First-principles data

At the DFT (r2SCAN) level, an O vacancy in a stack of amorphous HfO2 between TaN(001) electrodes (9.1 Å from the electrode's outer plane at interface 1, in the amorphous HfO2, at a site bonded to 4 Hf, 8.0×10¹³ per cm²) (remark: one site in one model; not checked against measurements) shows a defect formation energy at the electrode Fermi level, referenced to O2 molecules of 6.32 eV, a scavenging energy for moving this site's O to an interstitial site inside the electrode (negative = favourable) of 5.29 eV, a ΔE_scav for O from this site into a N vacancy already present in the electrode (< 0 favourable) of 4.40 eV and a ΔE for O transfer from this site to the nearest interface (negative = exothermic) of 1.02 eV.

At the DFT (r2SCAN) level, an O vacancy in a stack of amorphous HfO2 between W(110) electrodes with 6.2 more O per nm² (7.9 Å from the electrode's outer plane at interface 1, in the amorphous HfO2, at a site bonded to 3 Hf, 8.8×10¹³ per cm²) (remark: one site in one model; only metastable here; not checked against measurements) shows a defect formation energy at the electrode Fermi level, referenced to O2 molecules of 6.42 eV, a scavenging energy for moving this site's O to an interstitial site inside the electrode (negative = favourable) of 6.49 eV and a ΔE for O transfer from this site to the nearest interface (negative = exothermic) of 2.40 eV.

According to hybrid DFT (HSE06), interstitial H in a stack of monoclinic HfO2(010) between TiN(001) electrodes (7.8 Å from the electrode's outer plane at interface 1, in the monoclinic HfO2, 9.4×10¹³ per cm²) (remark: one site in one model; only one void was searched; not checked against measurements) has a defect formation energy at the electrode Fermi level, referenced to H2 molecules of 0.48 eV.

According to hybrid DFT (HSE06), N substituting for O in amorphous ZrO2 sandwiched between Pt(111) electrodes (1.0 Å from the electrode's outer plane at interface 1, at a site bonded to 1 Pt + 3 Zr, 9.9×10¹³ per cm²) (remark: one site in one model; the defect moves or rebonds away from this site; includes a wider rearrangement of the stack; its own relaxation would lower it; run without spin; not checked against measurements) has a formation energy at the metal gate Fermi level, chemical potentials from N2 and O2 molecules of 2.16 eV.

According to DFT (r2SCAN), H_O in orthorhombic Hf0.5Zr0.5O2 between TiN(111) electrodes with 5.6 extra O per nm² (8.0 Å from the electrode's outer plane at interface 1, in the orthorhombic Hf0.5Zr0.5O2, at a site bonded to 2 Hf + 1 Zr, 6.3×10¹³ per cm²) (remark: one site in one model; the defect moves or rebonds away from this site; includes another atom's leaving its site; not checked against measurements) has a formation energy at the metal gate Fermi level, chemical potentials from H2 and O2 molecules of 5.19 eV.

According to hybrid DFT (HSE06), interstitial N in a W(001)/orthorhombic Hf0.5Zr0.5O2/W(001) stack (1.5 Å from the electrode's outer plane at interface 1, 7.5×10¹³ per cm²) (remark: one site in one model; not checked against measurements) has a defect formation energy at the electrode Fermi level, referenced to N2 molecules of -2.29 eV.

At the LAK level, interstitial F in a stack of amorphous SiO2 between Mo(110) electrodes with 1.8 more O per nm² (1.7 Å from the electrode's outer plane at interface 1, 8.9×10¹³ per cm²) (remark: one site in one model; includes a wider rearrangement of the stack; not checked against measurements) shows a defect formation energy at the electrode Fermi level, referenced to F2 molecules of -4.44 eV.

At the DFT (r2SCAN) level, Al occupying one Hf site in a monoclinic HfO2(010) stack with Mo(110) top and bottom electrodes and extra O at an areal density of 5.6 nm⁻² (3.3 Å from the electrode's outer plane at interface 1, in the monoclinic HfO2, at a site bonded to 7 O, 9.4×10¹³ per cm²) (remark: one site in one model; includes another atom's leaving its site; not checked against measurements) shows a formation energy with EF pinned to the electrode's Fermi level, against fcc Al and hcp Hf of 2.03 eV.

According to LAK, interstitial O atom in a TaN(001)/amorphous Al2O3/TaN(001) structure with 4.8 O/nm² added (1.7 Å from the electrode's outer plane at interface 1, 8.0×10¹³ per cm²) (remark: one site in one model; not checked against measurements) has a defect formation energy at the electrode Fermi level, referenced to O2 molecules of -2.96 eV.

At the hybrid DFT (HSE06) level, C_O in the W(110)/a-SiO2/W(110) stack with 1.8 excess O per nm² (1.2 Å from the electrode's outer plane at interface 1, at a site bonded to 1 Si + 2 W, 8.8×10¹³ per cm²) (remark: one site in one model; not checked against measurements) shows an E_form at the electrode EF vs. graphite and molecular O2 of 3.55 eV.

At the DFT (r2SCAN) level, interstitial O atom in a TiN(001)/amorphous Al2O3/TiN(001) structure with 5.2 O/nm² added (2.1 Å from the electrode's outer plane at interface 2, 8.6×10¹³ per cm²) (remark: one site in one model; the defect moves or rebonds away from this site; includes another atom's leaving its site; includes a wider rearrangement of the stack; not checked against measurements) shows a defect formation energy at the electrode Fermi level, referenced to O2 molecules of -1.87 eV.

According to DFT (r2SCAN), Si substituting for Ti in a Ti3AlC(001)/monoclinic HfO2(001)/Ti3AlC(001) stack (in the electrode's outer plane at interface 1, at a site bonded to 4 Al + 1 C + 1 O, 7.5×10¹³ per cm²) (remark: one site in one model; includes another atom's leaving its site; far spins add noise; not checked against measurements) has an E^f (electrode Fermi level, μ_Si from Si, μ_Ti from hcp Ti) of 1.66 eV.

According to LAK, V_O in a monoclinic-HfO2(010) stack between Pt(111) electrodes (4.5 Å from the electrode's outer plane at interface 2, in the monoclinic HfO2, at a site bonded to 3 Hf, 9.4×10¹³ per cm²) (remark: one site in one model; includes a wider rearrangement of the stack; run without spin; not checked against measurements) has a defect formation energy at the electrode Fermi level, referenced to O2 molecules of 4.53 eV, a scavenging energy for moving this site's O to an interstitial site inside the electrode (negative = favourable) of 5.80 eV and a ΔE for O transfer from this site to the nearest interface (negative = exothermic) of 2.05 eV.

According to LAK, N on O's site in a stack of monoclinic ZrO2(010) between TiN(001) electrodes (3.4 Å from the electrode's outer plane at interface 1, in the monoclinic ZrO2, at a site bonded to 1 Ti + 2 Zr, 9.2×10¹³ per cm²) (remark: one site in one model; the defect moves or rebonds away from this site; includes a wider rearrangement of the stack; not checked against measurements) has a formation energy at the metal gate Fermi level, chemical potentials from N2 and O2 molecules of 2.83 eV.

At the LAK level, hydrogen interstitial in an ruthenium(0001)/amorphous HfO2/ruthenium(0001) stack (7.5 Å from the electrode's outer plane at interface 1, in the amorphous HfO2, 10.5×10¹³ per cm²) (remark: one site in one model; includes a wider rearrangement of the stack; far spins add noise; only one void was searched; not checked against measurements) shows a defect formation energy at the electrode Fermi level, referenced to H2 molecules of -0.74 eV.

At the DFT (r2SCAN) level, N_O in the Ru(0001)/a-SiO2/Ru(0001) stack with 1.1 excess O per nm² (1.2 Å from the electrode's outer plane at interface 1, at a site bonded to 1 Ru + 1 Si, 10.5×10¹³ per cm²) (remark: one site in one model; the defect moves or rebonds away from this site; not checked against measurements) shows a formation energy at the metal gate Fermi level, chemical potentials from N2 and O2 molecules of 2.08 eV.

At the DFT (PBEsol) level, V_O defect in a stack of a-Al2O3 sandwiched between W(110) electrodes (1.3 Å from the electrode's outer plane at interface 2, at a site bonded to 1 Al + 3 W, 8.8×10¹³ per cm²) (remark: one site in one model; not checked against measurements) shows a defect formation energy at the electrode Fermi level, referenced to O2 molecules of 4.20 eV, a scavenging energy for moving this site's O to an interstitial site inside the electrode (negative = favourable) of 4.28 eV and a ΔE for O transfer from this site to the nearest interface (negative = exothermic) of -0.11 eV.

According to LAK, interstitial H in a TaC(001)/m-HfO2(001)/TaC(001) stack (3.8 Å inside the electrode from interface 2, 7.5×10¹³ per cm²) (remark: one site in one model; not checked against measurements) has a defect formation energy at the electrode Fermi level, referenced to H2 molecules of 1.99 eV.

At the hybrid DFT (HSE06) level, interstitial O atom in a TaN(001)/amorphous SiO2/TaN(001) structure with 4.0 O/nm² added (3.3 Å inside the electrode from interface 1, 8.0×10¹³ per cm²) (remark: one site in one model; not checked against measurements) shows a defect formation energy at the electrode Fermi level, referenced to O2 molecules of -0.70 eV.

According to DFT (PBEsol), La on Si's site in a stack of amorphous SiO2 between TiN(001) electrodes with 1.7 more O per nm² (2.9 Å from the electrode's outer plane at interface 1, at a site bonded to 1 N + 3 O, 8.6×10¹³ per cm²) (remark: one site in one model; the defect moves or rebonds away from this site; not checked against measurements) has a formation energy at the electrode's Fermi level (against double hcp La and Si) of -1.61 eV.

At the LAK level, N on O's site in a stack of amorphous Al2O3 between Mo(110) electrodes with 6.2 more O per nm² (1.0 Å from the electrode's outer plane at interface 1, at a site bonded to 1 Al + 3 Mo, 8.9×10¹³ per cm²) (remark: one site in one model; the defect moves or rebonds away from this site; includes a wider rearrangement of the stack; not checked against measurements) shows a formation energy at the metal gate Fermi level, chemical potentials from N2 and O2 molecules of 2.38 eV.

According to DFT (r2SCAN), La on Ta's site in a stack of amorphous Ta2O5 between TiN(001) electrodes with 5.2 more O per nm² (10.3 Å from the electrode's outer plane at interface 1, in the amorphous Ta2O5, at a site bonded to 7 O, 8.6×10¹³ per cm²) (remark: one site in one model; includes a wider rearrangement of the stack; a lone defect's would differ; not checked against measurements) has a formation energy at the electrode's Fermi level (against double hcp La and bcc Ta) of -0.70 eV.

According to hybrid DFT (HSE06), Cl on O's site in a stack of amorphous HfO2 and amorphous SiO2 between TiN(001) electrodes with 1.7 more O per nm² (2.4 Å from the electrode's outer plane at interface 1 (with the amorphous HfO2), at a site bonded to 2 Hf + 1 Ti, 8.6×10¹³ per cm²) (remark: one site in one model; includes a wider rearrangement of the stack; not checked against measurements) has a formation energy at the metal gate Fermi level, chemical potentials from Cl2 and O2 molecules of 4.63 eV.